Relaxed structures from a DFT study of an As vacancy near the interface of Al2O3 on As-terminated GaAs(001)

They can include metastable forms and reference structures, such as a clean host or a free molecule. Learned potentials proposed many of the starting structures, and made any amorphous part.

A periodic cell (Al112As111Ga96H8O156, charge +1), relaxed in HSE06:
483
Lattice="11.3358 11.3358 0 -11.3358 11.3358 0 -0.0883 -0.3394 31.3893" pbc="T T T"
As -1.713 3.479 0.038
As -1.711 14.82 0.034
As 1.107 6.528 0.257
As -3.828 7.325 0.328
As -7.723 14.875 0.265
As 3.608 14.882 0.271
As 1.109 17.868 0.257
As -3.805 18.674 0.309
As -10.48 11.748 0.382
As 0.855 11.759 0.381
H 0.036 5.475 0.506
H 0.038 16.813 0.499
As -1.025 10.044 0.56
As -1.024 21.372 0.554
As -6.49 10.163 0.741
As 4.85 10.168 0.738
As -4.787 11.936 0.915
As 6.553 11.941 0.914
Ga -2.775 5.293 1.393
Ga -2.764 16.639 1.384
Ga -0.184 2.536 1.63
Ga -0.183 13.889 1.632
Ga 2.697 5.291 1.689
Ga -5.97 14.028 1.744
Ga 5.365 14.033 1.745
Ga 2.693 16.636 1.698
Ga 0.029 8.081 1.796
Ga 0.026 19.414 1.798
Ga -5.471 8.187 1.892
Ga 5.886 8.192 1.874
Ga -8.595 11.027 1.882
Ga 2.744 11.038 1.876
Ga -2.777 10.963 2.079
Ga 8.562 10.956 2.071
As 4.223 6.758 3.047
As -4.275 15.328 2.992
As 7.055 15.323 3.004
As -1.507 6.695 3.112
As -1.507 18.031 3.117
As 4.197 18.099 3.077
As 1.313 3.868 3.152
As 1.428 9.502 3.243
As 1.307 15.219 3.163
As -7.224 12.514 3.276
As -1.417 12.524 3.299
As 4.109 12.524 3.277
As 9.92 12.508 3.301
As 1.42 20.831 3.251
As 7.13 9.556 3.449
As -4.205 9.551 3.451
Ga -5.697 16.68 4.492
Ga 5.633 16.684 4.501
Ga -0.083 5.305 4.554
Ga 2.861 8.095 4.615
Ga -0.01 10.993 4.627
Ga -2.946 13.94 4.583
Ga 8.388 13.917 4.583
Ga -0.081 16.658 4.577
Ga -0.019 22.31 4.639
Ga -2.792 8.058 4.716
Ga -5.753 11.044 4.654
Ga 5.592 11.063 4.654
Ga -8.642 13.881 4.681
Ga 2.699 13.902 4.686
Ga -2.797 19.398 4.713
Ga 2.812 19.421 4.659
As -1.495 3.937 6.031
As -4.313 6.696 6.045
As 1.375 6.706 5.989
As -7.139 9.57 6.045
As 4.2 9.591 6.036
As -4.293 12.457 6.022
As 7.03 12.467 6.045
As -7.121 15.294 5.991
As 4.202 15.32 6.001
As -4.32 18.037 6.045
As -1.403 9.564 6.057
As -9.98 12.396 6.084
As 1.353 12.418 6.081
As -1.507 15.298 6.052
As 1.313 18.055 6.07
As -1.428 20.894 6.08
Ga -0.089 2.486 7.448
Ga 2.771 5.317 7.43
Ga 0.012 8.145 7.449
Ga -5.702 8.163 7.448
Ga 5.661 8.207 7.431
Ga -2.864 11.001 7.432
Ga -5.746 13.839 7.414
Ga 5.608 13.901 7.431
Ga -2.887 5.321 7.483
Ga -8.561 10.967 7.48
Ga 2.796 11.012 7.478
Ga 8.46 11.001 7.453
Ga -0.083 13.85 7.454
Ga -2.879 16.708 7.507
Ga 2.782 16.686 7.468
Ga -0.109 19.469 7.558
As 4.175 6.817 8.831
As 4.202 12.486 8.848
As 1.366 3.893 8.86
As -1.437 6.753 8.855
As -4.272 9.576 8.856
As 1.399 9.562 8.879
As 7.033 9.6 8.9
As -7.116 12.408 8.86
As -1.463 12.413 8.883
As 9.858 12.415 8.893
As -4.268 15.208 8.867
As 1.336 15.272 8.874
As 7.034 15.253 8.896
As 4.209 18.106 8.881
As 1.365 20.88 8.905
As -1.648 18.159 9.056
Ga -5.964 16.45 10.013
Ga -0.044 5.323 10.278
Ga -2.85 8.157 10.283
Ga 2.804 8.199 10.347
Ga -5.681 11.001 10.275
Ga -0.039 10.963 10.282
Ga 5.626 11.083 10.253
Ga -8.569 13.786 10.272
Ga -2.894 13.78 10.333
Ga 8.447 13.837 10.317
Ga 2.785 13.873 10.29
Ga -0.082 16.716 10.276
Ga 5.64 16.704 10.294
Ga 2.798 19.497 10.327
Ga -0.084 22.279 10.288
Ga 8.095 8.159 10.639
As -1.496 3.964 11.71
As -4.246 6.746 11.726
As 1.398 6.709 11.701
As -7.105 9.61 11.695
As -1.459 9.56 11.722
As 4.311 9.598 11.672
As -9.975 12.36 11.685
As 1.419 12.364 11.657
As -7.122 15.237 11.717
As -1.473 15.254 11.694
As 4.231 15.292 11.7
As 1.379 18.048 11.724
As -4.246 12.353 11.755
As 7.088 12.407 11.752
As -1.522 20.895 11.752
Ga 6.096 8.173 12.679
Ga -0.067 2.493 13.017
Ga -0.046 13.748 13.031
Ga -0.059 8.089 13.098
Ga -5.644 8.224 13.075
Ga -8.504 11.015 13.139
Ga 2.891 11.007 13.117
Ga -5.619 13.859 13.088
Ga 5.708 13.921 13.097
Ga -0.074 19.449 13.092
Ga -2.879 5.346 13.248
Ga 2.855 5.368 13.159
Ga -2.824 10.95 13.232
Ga 8.532 11.027 13.25
Ga 2.811 16.656 13.165
Ga -2.595 16.38 13.537
As 4.544 6.85 14.26
As 1.401 3.815 14.422
As 1.432 9.498 14.405
As 1.383 15.099 14.439
As 7.07 9.523 14.549
As -7.078 12.534 14.485
As 4.286 12.531 14.471
As 4.301 18.154 14.496
As 1.373 20.85 14.462
As -4.296 9.537 14.63
As -1.345 12.384 14.557
As 9.982 12.479 14.566
As -1.417 6.751 14.665
As -4.295 15.154 14.723
As 7.054 15.239 14.688
As -1.379 18.101 14.72
Ga 3.009 8.178 15.701
Ga -0.074 5.08 15.904
Ga 0.169 10.922 15.919
Ga -11.214 11.002 15.918
Ga -5.672 11.136 15.906
Ga 5.692 11.121 15.872
Ga -0.053 16.354 15.946
Ga 2.841 19.53 15.895
Ga 2.827 13.818 15.989
Ga -8.521 13.865 15.987
Ga -5.805 16.711 15.965
Ga 5.508 16.66 16.024
Ga -2.785 8.229 16.142
Ga -2.74 13.691 16.139
Ga 8.559 13.798 16.11
Ga -2.815 19.603 16.139
As 2.039 6.142 16.85
As 1.968 17.407 17.001
As -7.643 10.219 17.148
As -1.753 10.175 17.145
As 3.737 10.177 17.113
As 9.563 10.197 17.148
As 3.74 4.421 17.369
As 1.923 11.905 17.383
As -9.449 11.961 17.396
As 3.71 15.692 17.428
As -1.159 3.622 17.509
As -4.265 6.682 17.516
As 7.06 12.352 17.534
As -1.184 14.921 17.53
As -4.259 18.026 17.505
As -4.292 12.338 17.565
H -5.359 13.446 17.739
H 5.942 13.417 17.703
H 1.733 6.62 18.245
H 1.488 17.663 18.41
Al -2.612 5.21 18.593
Al -2.624 16.54 18.594
Al -1.3 9.839 19.42
Al -1.301 21.177 19.416
Al 4.239 10.245 19.477
Al -7.1 10.253 19.501
O -1.592 6.112 19.709
Al -4.941 7.385 19.733
Al 6.39 7.382 19.726
O -1.59 17.442 19.697
O -0.441 19.666 19.949
O -0.442 8.331 19.956
O -6.281 8.716 20.002
O 5.054 8.709 19.995
O -3.135 4.325 20.144
O -2.929 10.126 20.121
O 8.403 10.122 20.116
O -6.026 11.614 20.094
O 5.307 11.608 20.078
O -3.144 15.667 20.148
O 2.221 7.46 20.238
O -8.768 10.296 20.172
O 2.573 10.285 20.161
O 2.229 18.811 20.244
Al -4.062 11.455 20.299
Al 7.271 11.455 20.28
O -8.606 13.314 20.272
O 2.73 13.309 20.266
Al 1.184 9.061 20.396
O 0.068 10.646 20.416
Al -9.853 11.896 20.424
Al 1.487 11.891 20.424
O -5.856 14.573 20.425
O 5.483 14.57 20.42
Al 1.183 20.4 20.398
O 0.063 21.983 20.417
O -6.21 6.248 20.459
O 5.124 6.245 20.455
O 0.263 1.952 20.613
O 0.363 4.624 20.631
O -3.077 12.931 20.563
O 8.26 12.928 20.558
Al -6.891 13.119 20.585
Al 4.447 13.114 20.572
O 0.266 13.284 20.609
O 0.363 15.957 20.629
Al -7.397 7.542 20.709
Al 3.934 7.539 20.7
O 2.847 4.667 20.816
Al 1.554 5.891 20.826
O -3.593 7.742 20.801
O 7.742 7.738 20.788
Al -4.084 14.399 20.815
Al 7.255 14.397 20.808
O 2.848 16.002 20.814
Al 1.557 17.229 20.807
Al -1.444 4.755 20.931
Al -1.743 7.419 20.928
Al 1.537 14.589 20.947
Al -1.443 16.09 20.927
Al -1.744 18.753 20.918
Al 1.535 3.254 20.951
Al 4.597 4.685 21.142
Al 4.598 16.018 21.136
Al -1.349 1.654 21.288
Al -1.346 12.99 21.288
Al -3.461 9.232 21.867
Al 7.872 9.232 21.854
O -1.642 3.262 22.064
O -1.728 8.898 22.149
O -4.123 10.914 22.121
O 7.208 10.913 22.11
O -1.641 14.599 22.062
O -1.731 20.233 22.141
O -1.593 6.051 22.183
O 1.063 9.041 22.169
O -1.595 17.388 22.174
O 1.058 20.377 22.171
O -9.554 11.949 22.288
O 1.786 11.944 22.285
O 4.408 13.024 22.342
O -7.567 7.717 22.442
O 3.766 7.715 22.433
Al -0.399 10.117 22.386
O -6.932 13.029 22.352
Al -0.405 21.451 22.384
O 1.332 6.36 22.532
O -1.184 11.733 22.497
O 10.148 11.733 22.497
O 1.334 17.694 22.519
O -4.322 14.238 22.589
O 7.014 14.239 22.584
O 1.478 3.436 22.896
O -7.189 10.239 22.948
O 1.482 14.768 22.891
O 4.852 15.846 22.852
O -6.482 15.852 22.857
Al 2.078 7.91 23.021
O 4.142 10.233 22.953
Al -7.924 11.721 23.029
Al 3.417 11.72 23.026
Al 2.076 19.243 23.018
O -4.652 8.524 23.172
O 6.683 8.519 23.163
Al -6.393 8.808 23.273
Al 4.943 8.803 23.266
Al -2.767 3.057 23.413
Al -5.882 13.943 23.443
Al 5.452 13.946 23.434
Al -2.764 14.393 23.414
Al 1.347 1.789 23.572
Al 1.351 13.123 23.569
Al 1.311 5.047 23.721
Al 7.518 11.557 23.74
Al 1.313 16.383 23.708
Al -3.814 11.557 23.751
Al -1.799 5.927 23.908
Al -1.797 17.264 23.9
O -0.125 10.326 24.187
O -2.689 12.879 24.226
O 8.642 12.879 24.223
O -0.131 21.659 24.187
O -2.848 4.503 24.363
O -5.313 12.269 24.362
O 6.02 12.266 24.356
O -2.844 15.84 24.362
O -2.58 7.387 24.461
Al -1.281 11.739 24.532
Al 10.049 11.739 24.53
O -8.594 12.464 24.498
O 2.748 12.464 24.495
O -2.579 18.723 24.455
O -0.031 1.791 24.611
Al 4.608 5.048 24.592
O 2.767 5.59 24.593
O -2.671 10.412 24.561
O 8.66 10.412 24.555
O -0.025 13.127 24.61
Al 4.606 16.382 24.587
O -0.235 16.693 24.648
O 2.767 16.927 24.586
O -0.238 5.356 24.659
O 2.065 8.48 24.673
O 2.063 19.815 24.67
Al -4.592 7.664 24.822
Al 6.746 7.662 24.814
O -6.403 8.242 24.941
O 4.933 8.237 24.935
O 4.973 14.651 24.947
O -5.051 5.932 25.016
O -6.368 14.651 24.951
O -5.047 17.267 25.016
Al -2.215 8.885 25.339
Al -2.215 20.222 25.332
Al 0.785 9.516 25.398
Al 0.782 20.851 25.395
Al -3.84 4.887 25.829
Al -7.85 9.003 25.804
Al 3.49 9.001 25.802
Al -3.836 16.224 25.829
O -7.087 10.597 25.943
O 4.252 10.595 25.944
Al -5.726 11.7 25.992
Al 5.613 11.7 25.988
Al -8.478 11.875 26.183
Al 2.861 11.875 26.18
O -3.755 8.513 26.267
O 7.58 8.514 26.259
O -0.603 8.75 26.289
O -0.604 20.084 26.286
Al -0.015 1.977 26.388
Al 2.743 6.026 26.38
O -9.418 10.337 26.39
O 1.92 10.34 26.391
Al -0.009 13.314 26.389
Al 2.74 17.363 26.373
O 4.159 5.033 26.481
Al -0.512 5.112 26.496
O -1.023 11.849 26.503
O 10.307 11.848 26.505
Al -0.51 16.448 26.484
O 4.153 16.364 26.476
O -2.35 5.605 26.601
O -2.344 16.943 26.598
Al -6.594 14.718 26.725
Al 4.741 14.716 26.721
O 1.707 1.858 26.821
O -6.876 12.848 26.832
O 4.462 12.849 26.829
O 1.715 13.197 26.818
O -4.354 11.389 26.924
O 6.984 11.392 26.922
O 1.143 16.944 26.95
O -0.712 3.456 26.971
O 1.146 5.604 26.955
O 3.174 7.679 26.961
O -0.707 14.794 26.966
O -4.774 15.169 26.959
O 6.558 15.169 26.96
O 3.173 19.013 26.959
Al -3.614 8.399 27.993
Al 7.721 8.398 27.984
Al -0.215 8.686 28.105
Al -0.216 20.021 28.102
Al 10.332 11.648 28.273
Al -1 11.653 28.272
Al -2.505 5.643 28.376
O -7.559 14.487 28.416
O 3.77 14.484 28.416
Al -2.501 16.98 28.375
O -3.903 6.737 28.502
O -3.904 18.071 28.49
Al 1.721 2.351 28.564
O -0.782 5.508 28.635
O -1.921 8.607 28.62
Al -4.394 11.465 28.636
Al 6.942 11.462 28.634
Al 1.734 13.693 28.56
O -0.78 16.843 28.64
O -1.923 19.939 28.614
O -0.127 1.764 28.732
O 1.043 7.617 28.672
O 0.198 10.34 28.666
Al -6.885 12.731 28.735
Al 4.452 12.728 28.733
O -0.121 13.104 28.726
Al -4.522 14.906 28.73
Al 6.811 14.906 28.731
O 1.043 18.953 28.67
O 0.196 21.674 28.664
Al 2.96 7.709 28.753
Al 2.96 19.045 28.751
O -2.857 4.019 28.881
Al 1.054 5.735 28.882
O -2.855 15.356 28.877
Al 1.053 17.073 28.878
O -6.193 11.094 28.996
O 5.144 11.092 28.992
O -5.097 13.262 28.982
O 6.237 13.262 28.982
Al -0.782 3.531 29.056
O 1.071 3.892 29.135
O 2.914 5.898 29.061
O 8.803 11.348 29.106
O -2.53 11.355 29.104
O -8.669 12.227 29.069
O 2.67 12.227 29.069
Al -0.775 14.87 29.052
O 1.076 15.231 29.131
O 2.913 17.235 29.06
O -4.217 9.539 29.217
O 7.115 9.533 29.211
O -6.496 7.795 29.289
O 4.839 7.794 29.29
O -8.399 9.428 29.375
O 2.937 9.428 29.376
O -5.668 16.198 29.397
O 5.664 16.197 29.395
Al 3.91 4.491 29.619
Al -9.585 10.749 29.555
Al 1.752 10.752 29.555
Al 3.905 15.827 29.62
Al -5.233 6.573 29.739
Al 6.108 6.575 29.734
Al -6.589 9.548 29.738
Al 4.749 9.547 29.736
Al -2.531 9.739 29.948
Al 8.799 9.728 29.948
H 6.842 11.774 30.849
H -4.498 11.77 30.85

A periodic cell (Al112As111Ga96H8O156, net moment 1 μB), relaxed in HSE06:
483
Lattice="11.3358 11.3358 0 -11.3358 11.3358 0 -0.0883 -0.3394 31.3893" pbc="T T T"
As -1.713 3.476 0.039
As -1.711 14.819 0.036
As 1.105 6.521 0.255
As -3.827 7.324 0.328
As -7.722 14.872 0.265
As 3.61 14.881 0.27
As 1.106 17.866 0.257
As -3.805 18.673 0.31
As -10.481 11.746 0.384
As 0.855 11.757 0.382
H 0.035 5.468 0.502
H 0.036 16.808 0.492
As -1.024 10.041 0.56
As -1.024 21.368 0.556
As -6.492 10.161 0.742
As 4.85 10.165 0.739
As -4.788 11.934 0.916
As 6.553 11.936 0.915
Ga -2.774 5.29 1.398
Ga -2.767 16.636 1.395
Ga -0.184 2.538 1.637
Ga -0.185 13.887 1.638
Ga 2.699 5.289 1.693
Ga 5.364 14.029 1.748
Ga 2.691 16.633 1.7
Ga 0.028 8.077 1.797
Ga -5.97 14.027 1.751
Ga 0.024 19.409 1.804
Ga -5.472 8.184 1.895
Ga 5.884 8.188 1.88
Ga -8.596 11.026 1.887
Ga 2.744 11.034 1.88
Ga -2.778 10.958 2.081
Ga 8.562 10.95 2.078
As -4.277 15.326 2.999
As 7.055 15.32 3.006
As -1.504 6.689 3.113
As 4.224 6.753 3.052
As -1.51 18.03 3.123
As 4.195 18.097 3.079
As 1.315 3.865 3.156
As 1.428 9.497 3.242
As 1.305 15.219 3.166
As -7.225 12.513 3.28
As -1.419 12.521 3.3
As 4.11 12.521 3.279
As 9.92 12.505 3.304
As 1.418 20.829 3.254
As -4.207 9.548 3.453
As 7.13 9.55 3.454
Ga -5.695 16.679 4.512
Ga 5.631 16.682 4.505
Ga -0.075 5.307 4.566
Ga 2.855 8.089 4.622
Ga -0.012 10.988 4.628
Ga -2.949 13.933 4.593
Ga 8.388 13.914 4.591
Ga -0.086 16.653 4.586
Ga -0.02 22.307 4.649
Ga -2.793 8.054 4.717
Ga -5.75 11.046 4.663
Ga 5.59 11.056 4.661
Ga -8.636 13.884 4.693
Ga 2.697 13.898 4.688
Ga -2.808 19.386 4.731
Ga 2.809 19.419 4.667
As -1.492 3.933 6.034
As -4.313 6.692 6.048
As 1.389 6.691 6.004
As -7.14 9.569 6.048
As 4.198 9.584 6.037
As -4.302 12.462 6.034
As 7.029 12.463 6.049
As -7.119 15.291 6.003
As 4.199 15.317 6.003
As -1.405 9.558 6.056
As -9.979 12.395 6.088
As 1.352 12.415 6.081
As -1.512 15.297 6.056
As -4.324 18.031 6.067
As 1.307 18.055 6.077
As -1.431 20.889 6.084
Ga 0.017 8.138 7.445
Ga -2.866 11 7.429
Ga -5.733 13.863 7.45
Ga 5.606 13.896 7.435
Ga -0.082 2.488 7.461
Ga -2.884 5.318 7.488
Ga 2.809 5.326 7.471
Ga -5.702 8.162 7.452
Ga 5.616 8.178 7.461
Ga -8.558 10.969 7.491
Ga 2.791 11.003 7.477
Ga 8.456 10.992 7.465
Ga -0.091 13.844 7.454
Ga -2.905 16.667 7.54
Ga 2.776 16.682 7.472
Ga -0.124 19.461 7.575
As 4.197 12.482 8.848
As 1.376 3.89 8.865
As -1.432 6.748 8.857
As 4.228 6.751 8.884
As -4.273 9.576 8.859
As 1.397 9.554 8.878
As 7.017 9.591 8.895
As -7.117 12.411 8.864
As -1.466 12.406 8.884
As 9.86 12.41 8.896
As -4.326 15.241 8.912
As 7.034 15.249 8.898
As 1.327 15.271 8.876
As 4.206 18.103 8.883
As 1.361 20.878 8.908
As -1.67 18.155 9.065
Ga -0.03 5.322 10.283
Ga -2.849 8.155 10.281
Ga 2.829 8.17 10.303
Ga -5.68 11.009 10.28
Ga -0.039 10.956 10.277
Ga 5.622 11.077 10.254
Ga -8.534 13.815 10.292
Ga -2.92 13.797 10.291
Ga 8.449 13.832 10.321
Ga 2.778 13.87 10.289
Ga -0.097 16.717 10.279
Ga 5.639 16.7 10.296
Ga 2.795 19.497 10.33
Ga -0.077 22.283 10.302
Ga -5.603 16.785 10.37
Ga 8.056 8.165 10.662
As -1.491 3.96 11.711
As -4.246 6.742 11.728
As 1.418 6.704 11.699
As -7.106 9.61 11.696
As -1.459 9.556 11.724
As 4.3 9.589 11.66
As -9.963 12.368 11.681
As 1.417 12.358 11.657
As -1.481 15.239 11.684
As -7.076 15.277 11.658
As 4.228 15.287 11.701
As 1.373 18.046 11.724
As -4.249 12.368 11.753
As 7.087 12.402 11.754
As -1.523 20.896 11.75
Ga 6.113 8.181 12.643
Ga -0.061 2.488 13.019
Ga -0.055 13.744 13.024
Ga 2.888 5.329 13.132
Ga -0.049 8.079 13.086
Ga -5.648 8.221 13.074
Ga -8.51 11.014 13.14
Ga 2.893 10.998 13.109
Ga -5.661 13.877 13.065
Ga 5.706 13.914 13.098
Ga -0.084 19.447 13.091
Ga -2.876 5.34 13.247
Ga -2.833 10.955 13.219
Ga 2.805 16.652 13.162
Ga 8.531 11.019 13.256
Ga -2.623 16.366 13.511
As 4.557 6.844 14.239
As 1.405 3.813 14.421
As 1.434 9.493 14.403
As 1.376 15.094 14.436
As -7.078 12.526 14.487
As 4.284 12.526 14.474
As 4.296 18.149 14.497
As 1.367 20.844 14.464
As -4.296 9.535 14.627
As 7.057 9.525 14.555
As -1.348 12.379 14.556
As 9.981 12.478 14.568
As -1.412 6.747 14.661
As -4.306 15.134 14.718
As 7.052 15.235 14.691
As -1.403 18.09 14.703
Ga 3.021 8.165 15.679
Ga -0.068 5.077 15.902
Ga 0.168 10.917 15.913
Ga -11.216 11.001 15.919
Ga -5.676 11.129 15.906
Ga 5.693 11.121 15.882
Ga -0.068 16.352 15.934
Ga -5.804 16.706 15.95
Ga 2.833 19.524 15.896
Ga 2.821 13.814 15.986
Ga -8.52 13.86 15.984
Ga 5.502 16.654 16.023
Ga -2.784 8.225 16.132
Ga -2.746 13.689 16.134
Ga 8.562 13.797 16.114
Ga -2.822 19.603 16.13
As 2.047 6.139 16.845
As 1.956 17.401 17
As -1.752 10.167 17.143
As 3.733 10.17 17.112
As 9.563 10.192 17.149
As -7.647 10.212 17.151
As 3.746 4.417 17.364
As 1.921 11.899 17.383
As -9.45 11.956 17.402
As 3.701 15.688 17.428
As -1.159 3.626 17.513
As -4.268 6.68 17.515
As 7.061 12.355 17.547
As -1.191 14.92 17.529
As -4.262 18.025 17.503
As -4.29 12.325 17.57
H 5.947 13.422 17.725
H -5.359 13.431 17.755
H 1.751 6.624 18.24
H 1.474 17.652 18.41
Al -2.614 5.212 18.592
Al -2.627 16.543 18.591
Al -1.298 9.836 19.415
Al -1.299 21.176 19.413
Al 4.237 10.244 19.471
Al -7.101 10.252 19.499
O -1.594 6.114 19.71
Al -4.94 7.384 19.73
Al 6.391 7.382 19.721
O -1.592 17.443 19.697
O -0.44 8.329 19.959
O -6.278 8.716 20.005
O 5.055 8.711 19.996
O -0.439 19.665 19.952
O -3.137 4.328 20.148
O -2.925 10.125 20.123
O 8.407 10.123 20.117
O -6.031 11.613 20.094
O 5.302 11.607 20.078
O 2.221 7.461 20.24
O -8.766 10.296 20.178
O 2.574 10.285 20.163
O -3.146 15.669 20.151
O 2.231 18.812 20.244
Al -4.06 11.457 20.28
Al 7.274 11.459 20.263
O -8.606 13.317 20.273
O 2.729 13.311 20.267
Al 1.185 9.062 20.396
O 0.067 10.645 20.417
Al -9.853 11.897 20.416
Al 1.487 11.891 20.417
O -5.855 14.572 20.425
O 5.482 14.57 20.421
Al 1.185 20.401 20.399
O 0.064 21.982 20.42
O -6.209 6.247 20.46
O 5.125 6.246 20.456
O 0.263 1.953 20.612
O 0.363 4.625 20.631
O -3.075 12.932 20.562
O 8.263 12.93 20.561
Al -6.891 13.118 20.582
Al 4.446 13.113 20.571
O 0.265 13.285 20.608
O 0.362 15.957 20.629
Al -7.396 7.542 20.709
Al 3.935 7.54 20.699
O 2.846 4.668 20.817
Al 1.554 5.892 20.825
O -3.594 7.743 20.801
O 7.741 7.74 20.788
Al -4.084 14.398 20.813
Al 7.254 14.397 20.808
O 2.847 16.003 20.815
Al 1.556 17.23 20.802
Al -1.445 4.756 20.929
Al -1.743 7.42 20.929
Al 1.537 14.589 20.945
Al -1.444 16.09 20.924
Al -1.745 18.754 20.917
Al 1.534 3.255 20.95
Al 4.597 4.686 21.14
Al 4.597 16.018 21.135
Al -1.348 1.655 21.288
Al -1.346 12.991 21.286
Al 7.872 9.237 21.849
Al -3.46 9.237 21.861
O -1.64 3.264 22.066
O -4.124 10.917 22.114
O 7.207 10.916 22.105
O -1.64 14.599 22.062
O -1.732 20.234 22.142
O -1.592 6.051 22.184
O -1.728 8.899 22.151
O 1.063 9.042 22.169
O -1.595 17.387 22.174
O 1.059 20.377 22.172
O 1.784 11.945 22.284
O -9.556 11.951 22.286
O 4.407 13.024 22.342
O -7.565 7.718 22.442
O 3.767 7.716 22.433
Al -0.399 10.118 22.382
O -6.932 13.028 22.351
Al -0.404 21.453 22.381
O 1.332 6.36 22.532
O -1.184 11.735 22.497
O 10.15 11.735 22.499
O 1.335 17.694 22.516
O -4.322 14.239 22.588
O 7.014 14.24 22.584
O 1.476 3.437 22.897
O 1.481 14.768 22.89
O 4.851 15.846 22.852
O -6.483 15.851 22.856
Al 2.079 7.91 23.019
O -7.195 10.238 22.958
O 4.138 10.232 22.962
Al -7.927 11.723 23.027
Al 3.414 11.721 23.024
Al 2.077 19.242 23.016
O -4.652 8.527 23.172
O 6.684 8.522 23.162
Al -6.393 8.809 23.273
Al 4.943 8.803 23.265
Al -2.767 3.058 23.412
Al -5.882 13.943 23.442
Al 5.451 13.946 23.434
Al -2.764 14.393 23.412
Al 1.344 1.79 23.572
Al 1.349 13.123 23.567
Al 1.31 5.048 23.72
Al -3.815 11.558 23.745
Al 7.518 11.558 23.735
Al 1.313 16.383 23.705
Al -1.798 5.927 23.908
Al -1.797 17.264 23.898
O -0.126 10.325 24.186
O -2.69 12.88 24.224
O 8.641 12.879 24.222
O -0.133 21.657 24.186
O -2.847 4.503 24.363
O -5.313 12.269 24.362
O 6.02 12.267 24.356
O -2.844 15.84 24.361
O -2.58 7.387 24.461
Al -1.282 11.74 24.53
Al 10.048 11.739 24.528
O -8.594 12.466 24.498
O 2.747 12.465 24.494
O -2.579 18.723 24.455
O -0.031 1.789 24.614
Al 4.608 5.048 24.591
O 2.766 5.59 24.593
O -2.673 10.414 24.559
O 8.658 10.414 24.554
O -0.026 13.126 24.61
Al 4.606 16.382 24.587
O -0.235 16.694 24.647
O 2.765 16.927 24.585
O -0.237 5.358 24.66
O 2.064 8.478 24.672
O 2.062 19.812 24.67
Al -4.592 7.665 24.82
Al 6.747 7.663 24.813
O -6.403 8.242 24.941
O 4.934 8.237 24.934
O -6.366 14.651 24.95
O 4.972 14.651 24.947
O -5.05 5.933 25.015
O -5.046 17.267 25.015
Al -2.215 8.886 25.336
Al -2.214 20.224 25.33
Al 0.784 9.516 25.396
Al 0.782 20.849 25.393
Al -3.84 4.888 25.829
Al -7.851 9.003 25.802
Al 3.49 9.002 25.8
Al -3.835 16.224 25.829
O -7.086 10.596 25.945
O 4.253 10.594 25.946
Al -5.725 11.701 25.993
Al 5.614 11.7 25.989
Al -8.478 11.876 26.182
Al 2.861 11.875 26.179
O -3.755 8.515 26.265
O 7.581 8.515 26.258
O -0.603 8.75 26.288
O -0.605 20.084 26.286
Al -0.017 1.974 26.393
Al 2.743 6.026 26.38
O -9.417 10.337 26.385
O 1.921 10.34 26.387
Al -0.01 13.313 26.389
Al 2.739 17.363 26.373
O 4.159 5.033 26.479
Al -0.511 5.113 26.499
O -1.024 11.848 26.503
O 10.305 11.845 26.505
Al -0.509 16.447 26.484
O 4.153 16.366 26.474
O -2.35 5.607 26.601
O -2.343 16.944 26.599
Al -6.594 14.718 26.725
Al 4.74 14.717 26.722
O 1.708 1.858 26.822
O -6.876 12.849 26.831
O 4.462 12.849 26.829
O 1.713 13.196 26.818
O -4.354 11.389 26.926
O 6.984 11.392 26.925
O -0.714 3.456 26.97
O 1.147 5.604 26.957
O 3.174 7.679 26.96
O -0.708 14.794 26.963
O -4.774 15.17 26.959
O 6.559 15.17 26.96
O 1.143 16.945 26.951
O 3.172 19.014 26.959
Al -3.614 8.401 27.991
Al 7.721 8.398 27.983
Al -0.214 8.687 28.105
Al -0.217 20.02 28.102
Al 10.33 11.644 28.274
Al -1 11.651 28.272
Al -2.505 5.645 28.377
O -7.557 14.488 28.416
O 3.774 14.486 28.415
Al -2.501 16.981 28.375
O -3.904 6.739 28.499
O -3.905 18.071 28.488
Al 1.719 2.349 28.565
O -0.782 5.509 28.632
O -1.921 8.607 28.618
Al -4.395 11.465 28.639
Al 6.941 11.463 28.638
Al 1.728 13.69 28.561
O -0.781 16.843 28.641
O -1.924 19.938 28.614
O -0.129 1.763 28.725
O 1.044 7.617 28.672
O 0.199 10.341 28.664
Al -6.885 12.732 28.737
Al 4.451 12.73 28.734
O -0.123 13.104 28.724
Al -4.522 14.906 28.731
Al 6.811 14.907 28.732
O 1.043 18.953 28.669
O 0.197 21.674 28.663
Al 2.962 7.709 28.752
Al 2.961 19.045 28.75
O -2.857 4.02 28.879
Al 1.054 5.735 28.888
O -2.855 15.356 28.876
Al 1.053 17.073 28.883
O -6.194 11.094 28.996
O 5.143 11.094 28.994
O -5.096 13.263 28.981
O 6.238 13.263 28.982
Al -0.785 3.531 29.057
O 1.068 3.89 29.134
O 2.915 5.898 29.061
O 8.802 11.345 29.108
O -2.53 11.354 29.104
O -8.67 12.227 29.069
O 2.669 12.228 29.068
Al -0.778 14.871 29.06
O 1.075 15.23 29.131
O 2.914 17.235 29.06
O -4.217 9.539 29.215
O 7.113 9.532 29.21
O -6.497 7.796 29.288
O 4.839 7.794 29.288
O -8.4 9.428 29.373
O 2.938 9.428 29.375
O -5.667 16.199 29.397
O 5.665 16.199 29.394
Al 3.911 4.49 29.622
Al -9.586 10.749 29.56
Al 1.753 10.751 29.559
Al 3.906 15.826 29.622
Al -5.232 6.575 29.741
Al 6.109 6.576 29.736
Al -6.59 9.549 29.74
Al 4.75 9.547 29.738
Al -2.532 9.737 29.951
Al 8.796 9.724 29.953
H 6.845 11.766 30.849
H -4.494 11.765 30.851
